Calculated properties

## monoclinic Al<sub>2</sub>Ge<sub>2</sub>O<sub>7</sub> (100) covered by cubic Nb (111)
r2SCAN+rVV10 results
remark: this method failed a lab check: work of separation
work of separation: 3.07 J/m²

## cubic TaN (100)/tetragonal AgInTe<sub>2</sub> (001) contact
r2SCAN+rVV10 with HSE06 band edges results
remark: this method failed a lab check: a barrier's change between two metals on one substrate
electron barrier: 0.744 eV
hole barrier: 0.0533 eV

## rhombohedral AlF<sub>3</sub> (01-12) covered by orthorhombic ZrO<sub>2</sub> (110)
r2SCAN+rVV10 results
work of separation: 1.35 J/m²
shortest distance across: 1.79 Å
interface dipole: -3.56 eV

## hexagonal Ru (0001) covered by monoclinic Pt<sub>3</sub>Si (110)
r2SCAN+rVV10 results
work of separation: 4.56 J/m²
shortest distance across: 2.55 Å
contact potential: 0.388 eV

## rhombohedral ZnGeO<sub>3</sub> (0001) covered by cubic GeTe (111)
r2SCAN+rVV10 results
work of separation: 0.521 J/m²
shortest distance across: 2.09 Å
interface dipole: 0.469 eV

## W (111) (Pm-3n)/cubic ZrO<sub>2</sub> (111) contact
r2SCAN+rVV10 with HSE06 band edges results
remark: this method failed a lab check: a barrier's change between two metals on one substrate
electron barrier: 1.37 eV
hole barrier: 3.63 eV

## Bi<sub>2</sub>Te<sub>2</sub>Se/phosphorene heterobilayer
r2SCAN+rVV10 results
binding energy: 16.9 meV/Å²
spacing: 3.53 Å
interface dipole: -0.0541 eV

## cubic KH (100) covered by monoclinic NbTe<sub>2</sub> (10-1)
r2SCAN+rVV10 results
shortest distance across: 2.93 Å
interface dipole: 1.20 eV

## cubic Cu<sub>3</sub>Au (100) covered by orthorhombic MoP<sub>2</sub> (010)
r2SCAN+rVV10 results
work of separation: 2.52 J/m²
shortest distance across: 2.19 Å
contact potential: 0.354 eV

## interface of GaSb<sub>0.625</sub>As<sub>0.375</sub> with In<sub>0.25</sub>Al<sub>0.25</sub>Ga<sub>0.5</sub>As<sub>0.4375</sub>Sb<sub>0.5625</sub> grown on InP(001)
HSE06+SOC results
electron barrier from the first layer into the second: 0.154 eV
hole barrier from the first layer into the second: 0.0855 eV
calculated first layer's gap: 0.648 eV
calculated second layer's gap: 0.887 eV

## cubic NbN (100)/rhombohedral AgScO<sub>2</sub> (01-12) contact
r2SCAN+rVV10 with HSE06 band edges results
remark: this method failed a lab check: a barrier's change between two metals on one substrate
electron barrier: 1.29 eV
hole barrier: 2.23 eV

## cubic La<sub>2</sub>Zr<sub>2</sub>O<sub>7</sub> (110)/tetragonal CuAlS<sub>2</sub> (110) interface
r2SCAN+rVV10 with HSE06 band edges results
valence offset (film less substrate): -1.54 eV
conduction offset (film less substrate): 0.867 eV

## monoclinic SrSiO<sub>3</sub> (100) covered by monoclinic SrGeO<sub>3</sub> (11-1), lattice match 4
r2SCAN+rVV10 results
work of separation: 1.09 J/m²
shortest distance across: 2.34 Å
interface dipole: 0.407 eV

## ScY<sub>3</sub>O<sub>6</sub> [#148]
r2SCAN results
bulk modulus: 156 GPa

## orthorhombic Rb<sub>2</sub>Se<sub>3</sub> (110) covered by cubic Au (111)
r2SCAN+rVV10 results
remark: this method failed a lab check: work of separation
work of separation: 0.635 J/m²

## orthorhombic Ru<sub>4</sub>Si<sub>3</sub> (001)/tetragonal Ga<sub>2</sub>Te<sub>5</sub> (101) contact
r2SCAN+rVV10 with HSE06 band edges results
remark: this method failed a lab check: a barrier's change between two metals on one substrate
electron barrier: 1.15 eV
hole barrier: 0.340 eV

## hexagonal AlN (11-20) covered by cubic Cu<sub>3</sub>NbS<sub>4</sub> (110)
r2SCAN+rVV10 results
work of separation: 0.873 J/m²
shortest distance across: 1.91 Å
interface dipole: 0.838 eV

## interface of Mg<sub>0.3125</sub>Cd<sub>0.0625</sub>Zn<sub>0.625</sub>O with Mg<sub>0.375</sub>Cd<sub>0.0625</sub>Zn<sub>0.5625</sub>O grown on Mg<sub>0.1875</sub>Cd<sub>0.0625</sub>Zn<sub>0.75</sub>O(10−10)
HSE06+SOC results
remark: this method failed a lab check: barrier for holes
hole barrier from the first layer into the second: 0.175 eV

## tetragonal AlGaAs<sub>2</sub> (100) [zincblende (110)] covered by hexagonal Sr (10-11)
r2SCAN+rVV10 results
remark: this method failed a lab check: work of separation
work of separation: 1.51 J/m²

## cubic Si (111) covered by tetragonal SmSF (001), lattice match 3
r2SCAN+rVV10 results
shortest distance across: 2.25 Å

## interface of β-Al<sub>0.25</sub>In<sub>0.25</sub>Ga<sub>1.5</sub>O<sub>3</sub> with β-Al<sub>0.75</sub>In<sub>0.5</sub>Ga<sub>0.75</sub>O<sub>3</sub> grown on β-Al<sub>0.75</sub>In<sub>0.5</sub>Ga<sub>0.75</sub>O<sub>3</sub>(−201)
a dielectric-dependent hybrid+SOC results
electron barrier from the first layer into the second: 0.193 eV
calculated first layer's gap: 4.87 eV
calculated second layer's gap: 4.96 eV

## monoclinic ZnSiO<sub>3</sub> (110) covered by hexagonal La (0001)
r2SCAN+rVV10 results
remark: this method failed a lab check: work of separation
work of separation: 2.43 J/m²

## GaLa<sub>3</sub>O<sub>6</sub> [#36]
r2SCAN results
bulk modulus: 124 GPa

## Pnnm OsAs2(010) on P63/mmc MoTe2(0001)
r2SCAN+rVV10 results
work of separation: 0.429 J/m²
shortest distance across: 3.12 Å
interface dipole: 0.469 eV